Computed values

LDA gives Ce-substituted perovskite SrHfO3 (1 Ce on Hf sites per 8 formula units) (unstressed P-1 structure, pseudo-cubic axes ordered a ≤ b ≤ c) (remark: not checked against measurements) an a-axis lattice constant of 4.056 Å, a b lattice parameter of 4.064 Å, a c of 4.066 Å, a formula-unit volume of 67.02 Å³, an avg. ∠M–X–M (X = anion linking MX₆ octahedra) of 153.9 degrees and a maximum deviation from 90° of the angles between lattice vectors of 0.6 degrees.

r2SCAN+rVV10 predicts that the etch step (*Ge)(*Si)Si(OH)2 + H2O(g) + H2O(g) → (*Si)Si(OH)3 + *GeH + H2O(g) (H2O breaking the Si-Ge back bond, with a second H2O as the proton's relay; once the site has reacted with 1 H2O) on H/Si0.5Ge0.5(100)-(2×1) at a coverage of one H on each dimer atom (at the Si coordinated before reaction to two O (1.64, 1.65 Å), one Si (2.36 Å) and one Ge (2.40 Å), the 2.40 Å bond breaking, 1.22 nm² cell) (remark: one random arrangement of the alloy) has an out-of-plane dipole change per cell at the transition state (relative to the surface before reaction, positive outwards) of 0.26 e Å, a transition-state Hirshfeld charge of the reacting germanium atom of -0.09 e, a transition-state Hirshfeld charge of the reacting silicon atom of 0.40 e and an outward surface dipole change per cell from before to after the step, with any gas-phase product removed of -0.11 e Å.

binary-encounter-Bethe (BEB) theory on G0W0 levels//ωB97X-D3(BJ) predicts that gaseous MnCp(CO)(NCMe) (name: (acetonitrile)(carbonyl)(cyclopentadienyl)manganese) (remark: not checked against measurements; a ground state's spin is unsure) has an electron-impact ionisation rate coefficient for Maxwellian electrons at kT = 2 eV of 2.2e-15 m³/s, an electron-impact ionisation rate coefficient for Maxwellian electrons at kT = 3 eV of 1e-14 m³/s, an electron-impact ionisation rate coefficient for Maxwellian electrons at kT = 5 eV of 4.7e-14 m³/s and an electron-impact ionisation rate coefficient for Maxwellian electrons at kT = 10 eV of 2.1e-13 m³/s.

RPBE gives diffusion of the interstitial H along the coincidence interface of IrAl(110) with Ta-terminated WC-type TaN(0001) (9:16 supercell match, relative rotation 5.9°, with the strain (-0.4% and -4.2%) applied to TaN) (remark: the same calculation in r2SCAN missed its lab check; an idealized interface) an energy barrier to migration along [001] of 0.65 eV, an energy barrier to migration along [1-10] of 0.65 eV, a lowest-direction migration energy relative to bulk of 0.09 eV and a migration barrier in the easiest direction minus the bulk's, plus the segregation energy of -1.33 eV.

r2SCAN+rVV10 with PBEsol's Born charges and ε∞ predicts that RP-structured Ba3Hf2O7 ((001) film at -2% biaxial strain, space group Ccce, the ideal Ruddlesden-Popper cell's axes a ≤ b, single domain at 0 K and fixed strain) (remark: not checked against measurements; its symmetry isn't settled) has an effective out-of-plane k value over ±1 MV/cm of 24.4, an induced polarization along the film normal at E = 1 MV/cm of 2.07 μC cm⁻² and an out-of-plane Wst at 1 MV/cm of 1.03 J/cm³.

binary-encounter-Bethe (BEB) theory on G0W0 levels//ωB97X-D3(BJ) gives gaseous Ga(NH3) (name: amminegallium) (remark: not checked against measurements) a position of the maximum in the electron ionisation cross-section of 56 eV.

HSE06 ΔSCF on r2SCAN geometries predicts that the vacancy–La complex (V_O–La_Zr) in zircon (ZrSiO4) (charge +1, atom: O with 2 Si at 1.65 to 1.75 Å and 1 Zr at 2.33 Å, 4.2 Å from the defect) (remark: such values missed their lab check) has an EB(O 1s) − EB(O 1s, perfect crystal) of 1.64 eV.

LAK on r2SCAN geometries predicts that an O atom (bonded to 1 In and 3 Zn; 2.95 Å from the defect) at interstitial H (charge -1; as H on metal; nearest metals Zn at 1.6 Å, In at 2.0 Å, In at 2.7 Å, Zn at 2.7 Å and Zn at 2.8 Å) in amorphous In-Zn oxide (In:Zn = 1:1) (remark: such values missed their lab check; a learned potential made the glass; usually not the lowest form at this charge; includes a lasting rearrangement of the glass) has a ¹⁷O NMR quadrupolar coupling parameter C_Q of -1.51 MHz.

r2SCAN ΔSCF on r2SCAN+rVV10 geometries gives an O atom (in ClMoO2; bonded to Mo, and to Ta of the surface; one of 2 alike) of the adsorbed product of the step MoO2Cl2 → MoO2Cl* + Cl* on structurally distorted (100)-oriented cubic TaN with a bare surface (adsorption density 0.65 nm⁻²) (remark: its lab check passed, but had no case like this; the thin slab distorts; the surface is metastable, as it has a lower form; the program warned about the relaxation's electronic state; the slab is probably too thin, so it may be 0.4 eV off; the product may have lower forms) a binding energy of the O 1s photoemission line (zero at the Fermi level, calibrated using one measured line) of 530.03 eV.

r²SCAN predicts that Mo3Al [Pm-3n] (structure type Cr3Si, tensile axis ∥ [100], other σij = 0) has a length of the most stretched Mo–Mo bond at 0% tensile strain of 2.473 Å, a length of the most stretched Mo–Mo bond at 1% tensile strain of 2.497 Å, a length of the most stretched Mo–Mo bond at 2.5% tensile strain of 2.535 Å, a length of the most stretched Mo–Mo bond at 5% tensile strain of 2.596 Å, a length of the most stretched Mo–Mo bond at 7.5% tensile strain of 2.658 Å and a length of the most stretched Mo–Mo bond at 10% tensile strain of 2.720 Å.

transition-state theory on r2SCAN+rVV10 gives a single Ni adatom at a close-packed step of Pt(100) (remark: this method missed its lab check on barriers) a hopping rate per path for step descent at 25 °C of 1.2e-05 s⁻¹, a hopping rate per path for step descent at 100 °C of 0.039 s⁻¹, a hopping rate per path for step descent at 250 °C of 410 s⁻¹ and a hopping rate per path for step descent at 400 °C of 69000 s⁻¹.

r2SCAN+rVV10 predicts that Co on Cu(111)-supported pseudomorphic bilayer Zn (one adatom) (remark: the added element's arrangement is assumed) has a distance to the closest Zn atom at the transition state for the easiest surface hop of 2.27 Å, an adatom height at the transition state of the easiest hop, relative to the clean surface's outermost atom of 1.52 Å, a Bader charge in the transition state (TS) of the easiest hop of 0.13 e and a size of the adatom's Hirshfeld spin moment at the activated state of the easiest hop of 1.99 μB.